Computed values

We ran optB88-vdW on Ti2S3Te [P3m1, trigonal] and found that its density of states N(E) averaged over approximately EF ± 0.2 eV is 0.384 states/eV per atom.
We ran DFT-PBEsol on Ni7Ta [P-6m2, hexagonal] (remark: doubtful: the average over energy may be far from the value at the Fermi level itself, and can even change the other way) and found that its density of states N(E) averaged over approximately EF ± 0.2 eV is 1.460 states/eV per atom.
We ran optB88-vdW on NbW2S6 [Cm] (on the lattice of NbW2Se6) and found that its density of states N(E) averaged over approximately EF ± 0.2 eV is 0.278 states/eV per atom.
We ran DFT-PBEsol on Al3Cu2Sc [P6/mmm, hexagonal] and found that its density of states N(E) averaged over approximately EF ± 0.2 eV is 0.290 states/eV per atom, its isotropic shear modulus μ (Hill approximation) is 78.06 GPa, its Hill Young's modulus EH is 189.3 GPa, its elastic constant C11 is 199.0 GPa, its elastic constant C12 is 51.48 GPa and its elastic constant C13 is 63.97 GPa.
When AlCu4Mg3 [I4/mmm, tetragonal] is calculated with r2SCAN+SOC, the density of states N(E) averaged over approximately EF ± 0.2 eV is 0.228 states/eV per atom.
We ran DFT-r2SCAN on α-WB [I41/amd] and found that its density of states N(E) averaged over approximately EF ± 0.2 eV is 0.279 states/eV per atom, its isotropic shear modulus μ (Hill approximation) is 221.7 GPa, its Hill Young's modulus EH is 552.1 GPa, its elastic constant C11 is 599.5 GPa, its elastic constant C12 is 236.9 GPa and its elastic constant C13 is 240.3 GPa. As measured, WB (β, orthorhombic Bf CrB-type, Cmcm) has a Young's modulus of 608 GPa.
When Co8Cr [I4/mmm, tetragonal] is calculated with GAM, the density of states N(E) averaged over approximately EF ± 0.2 eV is 1.155 states/eV per atom, the spin polarization near EF is -35.67 % and the largest local spin magnetic moment μ_spin is 2.710 μB.
We ran DFT-PBEsol on Zn3Au [Pmm2, orthorhombic] (with the lattice vectors of AuAg3) and found that its density of states N(E) averaged over approximately EF ± 0.2 eV is 0.269 states/eV per atom.
We ran vdW-DF3-opt1 on In3Ni4Y2 [P-3m1, trigonal] and found that its density of states N(E) averaged over approximately EF ± 0.2 eV is 0.648 states/eV per atom.
We ran DFT-PBEsol on MoTi3C3N [R3m, rhombohedral] (under biaxial strain of -0.75% in the (10-10) plane) and found that its density of states N(E) averaged over approximately EF ± 0.2 eV is 0.367 states/eV per atom, its energy difference ΔE with respect to the unstrained lattice is 2.219 meV per atom and its mean in-plane stress (negative in compression) is -4.881 GPa.
When Sn3TeS3Se2 [P3m1] is calculated with MVS, the density of states N(E) averaged over approximately EF ± 0.2 eV is 0.096 states/eV per atom.
We ran DFT (LDA) on ZnPd2Mg3 [Cmmm, orthorhombic] and found that its density of states N(E) averaged over approximately EF ± 0.2 eV is 0.329 states/eV per atom.
When InCoRuV [P4mm, tetragonal] is calculated with AM05, the density of states N(E) averaged over approximately EF ± 0.2 eV is 0.885 states/eV per atom, the mean Fermi velocity ⟨vF⟩ is 1.358 10⁵ m/s, the spin polarization near EF is 44.24 % and the largest local spin magnetic moment μ_spin is 0.907 μB.
We ran DFT-HSE06 on Al2Mn3PdZr2 [P3m1, trigonal] (biaxially strained by +1.6% in the (10-10) plane, cell otherwise fixed) and found that its density of states N(E) averaged over approximately EF ± 0.2 eV is 0.264 states/eV per atom, its spin polarization near EF is -5.50 % and its largest local spin magnetic moment μ_spin is 4.156 μB.
We ran DFT-r2SCAN on CoMn2Ge [F-43m, cubic] (external pressure of 12 GPa) (remark: doubtful) and found that its density of states N(E) averaged over approximately EF ± 0.2 eV is 0.463 states/eV per atom, its mean Fermi velocity ⟨vF⟩ is 2.602 10⁵ m/s, its spin polarization near EF is 99.78 % and its largest local spin magnetic moment μ_spin is 3.208 μB.
When Pt7Cr3 [C2/m, monoclinic] is calculated with DFT-r2SCAN, the density of states N(E) averaged over approximately EF ± 0.2 eV is 1.001 states/eV per atom, the spin polarization near EF is 61.16 % and the largest local spin magnetic moment μ_spin is 3.270 μB. Measurements on Cr0.3Pt0.7 (alloy, Cu3Au type, Pm-3m) find an ordered moment of 2.56 μB (for Cr, 298 K, Cr moment assumed equal on Cr and Pt sites, neutron diffraction and magnetization).
We ran HISS on Pt3ReY2Si4 [P-4m2, tetragonal] (under biaxial strain of +1.5% in the (001) plane) and found that its density of states N(E) averaged over approximately EF ± 0.2 eV is 0.265 states/eV per atom, its energy difference ΔE with respect to the unstrained lattice is 6.628 meV per atom and its mean in-plane stress (negative in compression) is 4.186 GPa.
When SbP5 [Cm] (-3% biaxial strain in the (001) plane) is calculated with DFT (LDA), the density of states N(E) averaged over approximately EF ± 0.2 eV is 0.178 states/eV per atom.
When NiAs-type PdTe is calculated with vdW-DF2, the density of states N(E) averaged over approximately EF ± 0.2 eV is 0.518 states/eV per atom and the mean Fermi velocity ⟨vF⟩ is 5.678 10⁵ m/s.
When Cr2Sc2CSi2 [C2/m, monoclinic] (external pressure of 8 GPa) is calculated with SCAN+rVV10, the density of states N(E) averaged over approximately EF ± 0.2 eV is 0.319 states/eV per atom.
When Au3Ni4 [I4/mmm, tetragonal] is calculated with BEEF-vdW (remark: doubtful: it relaxed to a cell whose proportions differ from the given one's by over 8%), the density of states N(E) averaged over approximately EF ± 0.2 eV is 1.115 states/eV per atom, the spin polarization near EF is -63.97 % and the largest local spin magnetic moment μ_spin is 0.537 μB.
We ran MS-PBEl on Co4RhNb [F-43m, cubic] (↑↑↓↓ spin order) and found that its density of states N(E) averaged over approximately EF ± 0.2 eV is 1.339 states/eV per atom and its largest local spin magnetic moment μ_spin is 1.100 μB.
We ran AM05 on Pt2ZrSc3 [P4/mmm, tetragonal] and found that its density of states N(E) averaged over approximately EF ± 0.2 eV is 0.871 states/eV per atom.
We ran DFT-r2SCAN on Ir4WMoSi2 [P4/mmm, tetragonal] and found that its density of states N(E) averaged over approximately EF ± 0.2 eV is 0.372 states/eV per atom.
We ran HSEsol on BaMn2In2 [I4/mmm] and found that its density of states N(E) averaged over approximately EF ± 0.2 eV is 0.573 states/eV per atom and its largest local spin magnetic moment μ_spin is 4.544 μB.
When BaHgSn [P63/mmc] is calculated with DFT-HSE06 (remark: doubtful), the density of states N(E) averaged over approximately EF ± 0.2 eV is 0.038 states/eV per atom.
When NiAs-type AlAs (under uniaxial strain of +2% in the [0001] direction, other dimensions fixed) is calculated with DFT-PBEsol, the density of states N(E) averaged over approximately EF ± 0.2 eV is 0.238 states/eV per atom, the mean Fermi velocity ⟨vF⟩ is 6.086 10⁵ m/s, the energy difference ΔE with respect to the unstrained lattice is 2.900 meV per atom and the stress along the uniaxial loading direction (positive for tension) is 2.926 GPa.
When Cd3SbCl3 [Pm-3m] (on the lattice of Cd3SbBr3) is calculated with DFT (LDA), the density of states N(E) averaged over approximately EF ± 0.2 eV is 0.129 states/eV per atom.
We ran DFT (LDA) on Pt3S2Se2Te2 [P3m1, trigonal] (under uniaxial strain of +3% in the [11-20] direction, other dimensions fixed) (remark: doubtful: the k-mesh, or the interpolation on it, may be too coarse) and found that its density of states N(E) averaged over approximately EF ± 0.2 eV is 0.277 states/eV per atom.
When Al [Pa-3, cubic] is calculated with WC (remark: doubtful), the density of states N(E) averaged over approximately EF ± 0.2 eV is 0.413 states/eV per atom.
We ran DFT-HSE06 on NbCo2Fe [P4/mmm] (remark: not the ground state) and found that its density of states N(E) averaged over approximately EF ± 0.2 eV is 0.376 states/eV per atom, its spin polarization near EF is -2.68 % and its largest local spin magnetic moment μ_spin is 3.208 μB.
We ran DFT-HSE06 on Al5NiCu4 [P4/mmm, tetragonal] and found that its density of states N(E) averaged over approximately EF ± 0.2 eV is 0.192 states/eV per atom.